We ran ωB97M-V//ωB97X-D3(BJ) on gaseous HfCl3 (name: hafnium trichloride) and found that its energy change of the cation on relaxation from the neutral geometry is -0.24 eV and its energy of the optimised anion relative to the vertically formed anion is -0.03 eV.
We ran r2SCAN+rVV10 on bis(tert-butylimido)bis(dimethylamido)molybdenum adsorbed on a full inhibitor layer of (dimethylamino)trimethylsilane (bound by SiMe3(NMe2) + H* → SiC3H9* + C2H7N; 2.8 per nm²), less one molecule per cell, on a-SiO2 slab with 4.1 surface OH per nm² (1.45 nm² periodic slab model) (remark: not checked against measurements; one patch of a glass that a learned potential made; the slab has a lower form) and found that its adsorption energy for molecular (undissociated) adsorption, negative if favorable is -0.75 eV.
When randomly placed Hf vacancies in HfN [Fm-3m] (2.9 per 100 lattice sites, or 6% of the Hf sites) is calculated with DFT-PBEsol, the smallest nearest-neighbour separation between hafnium atoms is 3.00 Å, the d_min(Hf–N) is 2.10 Å and the smallest nearest-neighbour separation between nitrogen atoms is 2.98 Å.
When an O atom (bonded to 1 In and 2 Ga; 3.38 Å from the defect) at interstitial H (charge -1; as a hydroxyl; nearest metals In at 2.6 Å, In at 2.6 Å, Zn at 2.7 Å, In at 2.8 Å and In at 2.8 Å) in amorphous indium gallium zinc oxide with an atomic ratio of In:Ga:Zn = 4:1:1 is calculated with DFT-r2SCAN (remark: not checked against measurements; a learned potential made the glass; metals trap two of the electrons, and in HSE06 such forms are almost never as stable as charge +1; without the cell's charged background, about 0.2 eV higher per unit of positive charge; with the core hole its sign may differ), the ΔE_B(O 1s, initial state) with respect to the pristine-film O average is -0.58 eV and the defect-induced initial-state shift in the O 1s binding energy of the same atom is -0.25 eV.
We ran DFT (LDA) on RP Sr2TiO4 (coherent (001) film at -2% biaxial strain, one I4/mmm domain, ideal R-P cell axes chosen so that a ≤ b, 0 K, strain held constant) (remark: the same calculation in r2SCAN+rVV10 missed its lab check) and found that its mean static dielectric constant ε_0 is 35.3, its static dielectric constant perpendicular to the film is 21.6, its static relative permittivity along the a axis is 42.2, its b-axis static dielectric constant is 42.2 and its static k value in the c direction is 21.6.
When the reaction Ru(chd)(CO)3 → C9H7O3Ru* + H* (by C-H scission; Ru(chd)(CO)3 = tricarbonyl(1,3-cyclohexadiene)ruthenium) at a full inhibitor layer of ethanol (bound by EtOH → C2H5O* + ½ H2; 5.7 per nm²) on clean (0001) surface of ruthenium (1.57 nm² periodic slab model) is calculated with optB88-vdW//r2SCAN+rVV10 (remark: not checked against measurements; an unconfirmed saddle; the inhibitors move aside, over an unknown barrier), the transition-state energy relative to the separated reactants is 1.21 eV, the activation barrier from the adsorbed state is 1.82 eV and the E_TS(inhibited) − E_TS(uninhibited), each at its best site is 3.35 eV.
When the ligand-exchange equilibrium [MoO3(OH)]⁻ + C2H6O2 ⇌ [MoO3(C2H5O2)]⁻ + H2O in water (ligand, in any protonation state: ethylene glycol) is calculated with PBE0-D3(BJ)/SMD//B3LYP-D4 with no outer waters (remark: not checked against measurements, and ωB97M-V/SMD's mean absolute error on binding constants is 8.1 log units), the log K_eq at 25 °C is -1.4.
We ran scalar-relativistic Hartree-Fock on the isolated neutral C–Xe diatomic system (lowest-energy electronic solution found, vs. two non-interacting atoms) (remark: not checked against measurements) and found that its V(r = 1 Å) is 75.42 eV, its V(r = 1.1 Å) is 49.87 eV, its V(r = 1.2 Å) is 32.77 eV, its V(r = 1.3 Å) is 21.54 eV, its V(r = 1.4 Å) is 14.25 eV and its V(r = 1.5 Å) is 9.551 eV.
We ran HSE06 on r2SCAN geometries on a Zn atom (bonded to 4 O; to 5 O without the defect; 2.34 Å from the defect) at interstitial H (charge +1; as a hydroxyl; nearest metals Zn at 2.3 Å, Zn at 2.3 Å, Zn at 2.7 Å, Zn at 2.7 Å and Ga at 2.8 Å) in amorphous indium gallium zinc oxide with an atomic ratio of In:Ga:Zn = 2:1:3 (remark: such values missed their lab check; a learned potential made the glass) and found that its nuclear quadrupole coupling constant C_Q of ⁶⁷Zn is 23.1 MHz.
When Mg adatom on porous free-standing graphene lacking one six-atom ring, the 6 dangling-bond edge atoms each capped by one F is calculated with r2SCAN+rVV10 (remark: this method missed its lab check; a lower state that displaces an atom of the sheet isn't counted), the E_ads at the most favorable site, referenced to the isolated atom, positive for binding is 1.40 eV, the energy relative to bulk Mg at its deepest site is 0.41 eV and the energy at the global minimum site vs. adatom on the pristine sheet is -1.26 eV.
When Sc4Ir7Ge6 [Im-3m] (crystal structure from r2SCAN) is calculated with LAK + Boltzmann transport with a constant mean free path (remark: not checked against measurements), the orbital MR (B ⊥ I, Bλ = 100 T nm, three-axis average) is 0.48 %, the orbital MR (B ⊥ I, Bλ = 1000 T nm, three-axis average) is 20 %, the longitudinal orbital magnetoresistance Δρ/ρ at Bℓ = 100 T nm, averaged over three axes is 0.33 % and the longitudinal orbital magnetoresistance Δρ/ρ at Bℓ = 1000 T nm, averaged over three axes is 10 %.
When the reaction AlMe3 → AlMe2* + Me* (dissociative adsorption) on uncovered TiN(100) surface (1.16 nm² simulation cell) is calculated with r2SCAN+rVV10 (remark: its electronic state is in doubt), the R(Al-C) in the transition-state geometry, bond broken is 3.31 Å and the lower bound on the imaginary vibrational wavenumber of the transition state is 97 cm⁻¹.
When the reaction PhCOOH → C7H5O2* + H* (by O-H scission; PhCOOH = benzoic acid) on a-Al2O3 slab with 7.2 surface OH per nm² (1.11 nm² surface unit cell, gas-phase pressure of 10 Pa) is calculated with transition-state theory on HSE06-D3(BJ)//r2SCAN+rVV10 (remark: r2SCAN+rVV10 missed its lab check on sticking probabilities; includes a surface proton's move; one patch of a glass that a learned potential made; other bonds change too; the slab has a lower form), the log10 of the first-order rate constant for reaction of the adsorbed species, in s⁻¹, at 250 °C is 10.6.
We ran HSE06 ΔSCF on r2SCAN+rVV10 geometries on a Cl atom (bonded to Si; accepting an H bond from N; one of 2 alike) of intact adsorbed SiCl4 on β-Si3N4 (0001) with surface densities of 6.0 nm⁻² for NH2 and 6.0 nm⁻² for NH (coverage 0.67 × 10¹⁴ cm⁻²) (remark: not checked against measurements) and found that its Cl 2p3/2 CLS vs. Si-bonded Cl in gas-phase SiCl4 is -4.09 eV.
When the isolated neutral Hf–Pt diatomic system (lowest-energy electronic solution found, vs. two non-interacting atoms) is calculated with scalar-relativistic ωB97M-V (remark: not checked against measurements), the V(r = 0.45 Å) is 7425.6 eV, the V(r = 0.5 Å) is 5222.2 eV, the V(r = 0.6 Å) is 2637.6 eV, the V(r = 0.7 Å) is 1432.8 eV, the V(r = 0.8 Å) is 813.0 eV and the V(r = 0.9 Å) is 473.9 eV.
When interstitial O near the interface of amorphous HfO2 on amorphous InGaZn4O7 (4.3 Å into the amorphous HfO2 from interface 1, bonded to 2 Hf + 1 O at charge +2, bonded to 3 Hf at charge -2) is calculated with DFT-HSE06 (remark: one site in one model; this method missed its lab check), the A_iso(17O) of the atom with the highest spin population, q = +1 is -50.0 MHz.
We ran r2SCAN-D4//ωB97X-D3(BJ) on the electron-capture-induced dissociation of vapor-phase Ni(CO) into CO and Ni⁻ (remark: not checked against measurements; the double hybrid and the other functionals disagree) and found that its thermochemical threshold at 0 K is 1.05 eV.
When LuSi [Cmcm] (stoichiometric crystal) is calculated with r2SCAN + transition-state theory with r2SCAN vibrations (remark: this method missed its lab check on diffusion in compounds; a lower path may exist), the activation energy for net-transport (not tracer) diffusion of Si along the b axis at 300 °C is 4.90 eV, the log₁₀ of the b-axis Si diffusivity for net mass transport (not the tracer diffusivity) in cm²/s at 100 °C is -65.5, the log₁₀ of the b-axis Si diffusivity for net mass transport (not the tracer diffusivity) in cm²/s at 300 °C is -42.4, the log₁₀ of the b-axis Si diffusivity for net mass transport (not the tracer diffusivity) in cm²/s at 400 °C is -36.0, the D_0 of Si for net transport (not tracer), ∥ b is 5 cm²/s and the activation volume for net-transport (non-tracer) diffusion of Si along the b axis is 0.42 atomic volumes.
We ran ωB97M-V//ωB97X-D3(BJ) on the gas-phase reaction MoCp2 + Si(NH2)4 → MoH(NHSi(NH2)3)Cp2 (second reactant: a molecular model of an amino group; surface modeled: silicon nitride) (remark: not checked against measurements) and found that its enthalpy of reaction at 298 K is -48.4 kJ mol⁻¹, its Δ_rG(100 °C, 1 bar) is 23.7 kJ mol⁻¹, its Δ_rG(200 °C, 1 bar) is 43.2 kJ mol⁻¹, its Δ_rG(300 °C, 1 bar) is 62.6 kJ mol⁻¹ and its Δ_rG(400 °C, 1 bar) is 81.8 kJ mol⁻¹.
We ran PBEsol on HSE06 geometries on O on As's site next to a vacancy of Ga in zinc-blende GaAs [F-43m] (charge -1, spin 1/2, about Cs symmetry, nucleus: As with 4 Ga at 2.45 to 2.47 Å, 4.16 Å from the atom with the most spin, mean of 2 alike, the higher in isotropic coupling's size of 2 such) (remark: the isotropic part lacks core polarization; in a test radical the isotropic part was over 25% off the all-electron value) and found that its Fermi contact hyperfine constant of ⁷⁵As is 9.25 MHz and its ⁷⁵As dipolar hyperfine coupling A_dip (A∥ = A_iso + 2A_dip) is 10.3 MHz.
We ran LAK on r2SCAN geometries on an O atom (bonded to 2 In and 1 Ga; to 2 In, 1 Ga and 1 Zn without the defect; 2.80 Å from the defect) at an O vacancy holding two H (charge 0; as two H on metals; the missing O was bonded to 3 In and 1 Ga; nearest metals Ga at 1.9 Å, In at 2.3 Å, In at 2.6 Å, In at 2.6 Å and Ga at 3.3 Å) in amorphous indium gallium zinc oxide with an atomic ratio of In:Ga:Zn = 2:1:2 (remark: such values missed their lab check; a learned potential made the glass) and found that its C_Q (e²qQ/h) of ¹⁷O is 3.24 MHz.
We ran DFT-r2SCAN on an O atom (bonded to 4 Zn; 3.61 Å from the defect) (the higher in shift of 2 such) at interstitial H (charge +1; as a hydroxyl; nearest metals Zn at 2.3 Å, Zn at 2.4 Å, Zn at 2.4 Å, Zn at 2.6 Å and Zn at 2.7 Å) in amorphous indium gallium zinc oxide with an atomic ratio of In:Ga:Zn = 1:1:4 (remark: not checked against measurements; a learned potential made the glass; includes a lasting rearrangement of the glass; without the cell's charged background, about 0.2 eV higher per unit of positive charge; with the core hole its sign may differ) and found that its ΔE_B(O 1s, initial state) with respect to the pristine-film O average is 0.12 eV and its defect-induced initial-state shift in the O 1s binding energy of the same atom is 0.09 eV.
When the deposition reaction RhH(PF3)4 + 2 O2 → Rh + 4 POF3 + 1/2 H2 (solid Rh, all other species gaseous) is calculated with ωB97M-V with measured sublimation enthalpies (remark: this method missed its lab check), the Δ_rH(298 K) is -10.06 eV.
We ran binary-encounter-Bethe (BEB) theory on Hartree-Fock orbitals with an ωB97M-V threshold on gaseous InCpMe (name: (cyclopentadienyl)(methyl)indium) (remark: not checked against measurements) and found that its total electron impact ionisation cross-section at 50 eV is 17.8 Å², its total electron impact ionisation cross-section at 70 eV is 18.6 Å², its total electron impact ionisation cross-section at 100 eV is 18.0 Å², its total electron impact ionisation cross-section at 200 eV is 14.2 Å², its total electron impact ionisation cross-section at 500 eV is 8.43 Å² and its total electron impact ionisation cross-section at 1000 eV is 5.15 Å².
When the isolated neutral Sn–I diatomic system (minimum-energy electronic state among those found) is calculated with scalar-relativistic r2SCAN, the energy of the highest occupied orbital at an internuclear distance of 2.4 Å is -3.92 eV.
When the transfer of one hydrogen atom from adsorbed MoH2 to the Mo/N-terminated β-Mo2N(001) surface to leave adsorbed MoH is calculated with harmonic transition-state theory on rev-vdW-DF2 (remark: this method missed its lab check on barriers), the decadic logarithm of the forward rate coefficient in s⁻¹ at 200 °C is 6.7, the decadic logarithm of the forward rate coefficient in s⁻¹ at 300 °C is 7.9, the decadic logarithm of the forward rate coefficient in s⁻¹ at 400 °C is 8.8 and the lg(k_rev/s⁻¹) at 300 °C, site-normalised, unit coverages is 11.1.
We ran DFT-HSE06 on O interstitial in amorphous Ga-Zn-O (Ga:Zn = 1:5) (at a site where it rests at charge 0 as a peroxide ion, with O bonded to Zn at 1.93 Å, Zn at 1.95 Å, and O bonded to Zn at 1.95 Å, Ga at 1.98 Å, Fermi level at the conduction band minimum, against ½O2) (remark: a learned potential made the glass; not checked against measurements, and a related check on crystals missed; a single hole may be bound too weakly; one site in one model) and found that its energy required to form the defect in charge state -1 is 0.42 eV.
When surface decomposition of AlH(CH3)I* to Al(CH3)I* + H* on the Al termination of θ-CuAl2(001) is calculated with optB88-vdW//rev-vdW-DF2 (remark: the same calculation in rev-vdW-DF2 missed its lab check), the forward barrier E_a,fwd, referenced to the adsorbed reactant is 0.45 eV and the TS energy vs. gas-phase reactant is -1.46 eV.
When an O atom (bonded to 2 In and 1 Zn at 1.97 to 2.07 Å) in amorphous indium gallium zinc oxide with an atomic ratio of In:Ga:Zn = 3:1:1 (non-defective cell, melt-quench realization 2) is calculated with LAK on r2SCAN geometries (remark: such values missed their lab check; a learned potential made the glass), the C_Q (e²qQ/h) of ¹⁷O is 4.04 MHz.
We ran B2GP-PLYP-D3(BJ)//ωB97X-D3(BJ) on the gas-phase dissociative ionization e⁻ + SiMeEt → SiMe + C2H5⁺ + 2 e⁻ (remark: not checked against measurements) and found that its thermochemical threshold at 0 K is 11.00 eV.
We ran TASK on r2SCAN geometries on Bi-doped Ge (Fd-3m, 3.12 at.% substitutional Bi, 1.4×10²¹ cm⁻³) (periodic arrangement of neutral dopant atoms, undoped bulk r2SCAN cell dimensions, without spin-orbit coupling, E_CBM evaluated at L) (remark: not checked against measurements) and found that its dopant-induced shift of the lowest CBM sublevel is -0.398 eV, its CB-edge spectral weight in the lowest split level is 23 %, its dopant-induced shift of the second-lowest CBM sublevel is -0.071 eV and its spectral weight of the second-lowest level of the split conduction band edge is 72 %.
We ran DFT-r2SCAN on an extra Ca atom in amorphous SiO2 (charge +2, mean over cells) (remark: a learned potential made the glass) and found that its q_Bader(Ca) at the migration saddle is 1.74 e, its saddle-point net spin moment for migration is 0 μ_B, its NN distance of Ca (migration transition state, TS) is 2.37 Å and its transition-state strain energy of the glass matrix for migration is 1.45 eV.